DFT results

| Compound | Symmetry | Method | Result |
|---|---|---|---|
| EuHo$_2$S$_4$ | Pnma, #62 | DFT (r2SCAN) | formation energy from the elements -2.5 eV per atom |
| Cr$_3$Mn$_4$Se$_8$ | R-3m, #166 | hybrid DFT (HSE06) | calculated VBM–CBM gap 0.0 eV |
| Ba$_8$Sr | Cmcm, #63 | DFT (r2SCAN) | average net Bader charge per Sr atom -0.78 e |
| SrHgNiF6 | P-31c | hybrid DFT (HSE06) | calculated smallest valence-to-conduction band separation at the same k-point 4.21 eV; calculated E$_g$ (with SOC) 4.12 eV |
| O$_6$ScTaV | P4$_2$nm, #102 | r²SCAN+U | energy separation between the spin-up and spin-down valence band maxima 0.65 eV; energy separation between the spin-up and spin-down conduction band minima 0.69 eV |
| Si$_2$Y$_3$ | P4/mbm, #127 | DFT (r2SCAN) | bare Drude plasma energy 2.40 eV; minimum unscreened plasma energy over polarizations 2.12 eV; lowest plasmon energy 14.49 eV; solar absorptance of an opaque sample 52 %; visible transmittance T$_{vis}$ at a film thickness of 10 nm 28 %; hyperbolic spectral bandwidth Δ(ħω) 0.00 eV |
| Fe$_2$La$_2$Ni$_{15}$ | R-3m, #166 | DFT (r2SCAN) | partial DOS of La 5d states at E$_F$ per eV and La atom 0.35; partial DOS of La 4f states at E$_F$ per eV and La atom 0.058; partial DOS of Fe 3d states at E$_F$ per eV and Fe atom 0.65; partial DOS of Ni 3d states at E$_F$ per eV and Ni atom 0.83 |
| 6H-H$_3$MgRb | - | DFT (r2SCAN) | shear modulus G 27.7 GPa; modulus of elasticity in tension 64.4 GPa; Poisson ratio 0.16; theoretical density 2.63 g cm⁻³; K 32.0 GPa; universal anisotropy factor A$_U$ 0.12 |